DFT results

compound & symmetry & theory & result \\
\hline
TiAg2 & P6/mmm, no. 191 & DFT (r2SCAN) & Bader volume averaged over Ti sites 12.6 Å³; Bader volume averaged over Ag sites 19.1 Å³ \\
Pb3As2Se6 & P-3, no. 147 & r2SCAN+rVV10 & Bader volume averaged over Pb sites 25.9 Å³; Bader volume averaged over As sites 22.7 Å³; Bader volume averaged over Se sites 33.0 Å³ \\
Mg8RuPd2 & Immm, no. 71 & DFT (r2SCAN) & Bader volume averaged over Mg sites 7.1 Å³; Bader volume averaged over Ru sites 54.4 Å³; Bader volume averaged over Pd sites 43.9 Å³ \\
Ca5Al3 & I4/mcm & DFT (r2SCAN) & Bader volume averaged over Ca sites 18.0 Å³; Bader volume averaged over Al sites 53.1 Å³ \\
Y2ScTe2 & P4/mbm, no. 127 & r2SCAN+rVV10 & Bader volume averaged over Y sites 18.6 Å³; Bader volume averaged over Sc sites 21.1 Å³; Bader volume averaged over Te sites 36.7 Å³ \\
TaMo2O6 & P42nm, no. 102 & r2SCAN+U & Bader volume averaged over Ta sites 9.0 Å³; Bader volume averaged over Mo sites 11.5 Å³; Bader volume averaged over O sites 12.4 Å³ \\
SrZn2Al2 & I4/mmm & DFT (r2SCAN) & Bader volume averaged over Sr sites 18.9 Å³; Bader volume averaged over Zn sites 24.5 Å³; Bader volume averaged over Al sites 16.9 Å³ \\
K3Sn(HF2)F6 & C2/c, no. 15 & DFT (r2SCAN) & Bader volume averaged over K sites 19.5 Å³; Bader volume averaged over Sn sites 9.3 Å³; Bader volume averaged over H sites 0.9 Å³; Bader volume averaged over F sites 17.2 Å³ \\
Rb3Mg2SnF9 & P-3m1, no. 164 & DFT (r2SCAN) & Bader volume averaged over Rb sites 23.4 Å³; Bader volume averaged over Mg sites 4.6 Å³; Bader volume averaged over Sn sites 17.8 Å³; Bader volume averaged over F sites 14.9 Å³ \\
Y5Cu2Sn & I4/mcm, no. 140 & DFT (r2SCAN) & Bader volume averaged over Y sites 19.7 Å³; Bader volume averaged over Cu sites 29.3 Å³; Bader volume averaged over Sn sites 44.3 Å³ \\
Y4PdSeS2 & P2/m, no. 10 & DFT (r2SCAN) & Bader volume averaged over Y sites 15.6 Å³; Bader volume averaged over Pd sites 32.3 Å³; Bader volume averaged over Se sites 30.8 Å³; Bader volume averaged over S sites 27.7 Å³ \\
calcium orthogermanate (Ca2GeO4) & Pnma, no. 62 & DFT (r2SCAN) & Bader volume averaged over Ca sites 12.2 Å³; Bader volume averaged over Ge sites 8.3 Å³; Bader volume averaged over O sites 17.1 Å³ \\
La2Pt2Zn3 & C2/m, no. 12 & DFT (r2SCAN) & Bader volume averaged over La sites 22.3 Å³; Bader volume averaged over Pt sites 25.1 Å³; Bader volume averaged over Zn sites 16.8 Å³ \\
Ca2CoIn8 & P4/mmm & DFT (r2SCAN) & Bader volume averaged over Ca sites 14.1 Å³; Bader volume averaged over Co sites 16.3 Å³; Bader volume averaged over In sites 26.8 Å³ \\
K3La2DyTe6 & C2/m & r2SCAN+rVV10 & Bader volume averaged over K sites 22.5 Å³; Bader volume averaged over La sites 23.7 Å³; Bader volume averaged over Dy sites 18.3 Å³; Bader volume averaged over Te sites 52.2 Å³ \\
EuRuOsP2 & I-4m2, no. 119 & DFT (r2SCAN) & Bader volume averaged over Eu sites 18.9 Å³; Bader volume averaged over Ru sites 16.2 Å³; Bader volume averaged over Os sites 18.3 Å³; Bader volume averaged over P sites 17.2 Å³ \\
CsSrInBr6 & P312, no. 149 & r2SCAN+rVV10 & Bader volume averaged over Cs sites 40.2 Å³; Bader volume averaged over Sr sites 19.7 Å³; Bader volume averaged over In sites 15.2 Å³; Bader volume averaged over Br sites 43.0 Å³ \\
YAu7Al5 & Imm2 & DFT (r2SCAN) & Bader volume averaged over Y sites 14.7 Å³; Bader volume averaged over Au sites 25.2 Å³; Bader volume averaged over Al sites 7.2 Å³ \\
Rb2TaCl4F2 & C2/m, no. 12 & r2SCAN+rVV10 & Bader volume averaged over Rb sites 26.5 Å³; Bader volume averaged over Ta sites 11.6 Å³; Bader volume averaged over Cl sites 31.4 Å³; Bader volume averaged over F sites 17.3 Å³ \\
Y2Ni4As3P & P-4m2, no. 115 & DFT (r2SCAN) & Bader volume averaged over Y sites 14.8 Å³; Bader volume averaged over Ni sites 12.9 Å³; Bader volume averaged over As sites 19.0 Å³; Bader volume averaged over P sites 16.9 Å³ \\
Ca2Rh3Bi & R-3m & DFT (r2SCAN) & Bader volume averaged over Ca sites 13.6 Å³; Bader volume averaged over Rh sites 22.5 Å³; Bader volume averaged over Bi sites 24.0 Å³ \\
Co3Ni2Ir2 & C2/m & DFT (r2SCAN) & Bader volume averaged over Co sites 10.1 Å³; Bader volume averaged over Ni sites 10.2 Å³; Bader volume averaged over Ir sites 16.5 Å³ \\
Ca3Ga2P4 & C2/c & DFT (r2SCAN) & Bader volume averaged over Ca sites 14.2 Å³; Bader volume averaged over Ga sites 14.6 Å³; Bader volume averaged over P sites 32.2 Å³ \\
CaPd12 & P6/mmm & DFT (r2SCAN) & Bader volume averaged over Ca sites 12.9 Å³; Bader volume averaged over Pd sites 16.7 Å³ \\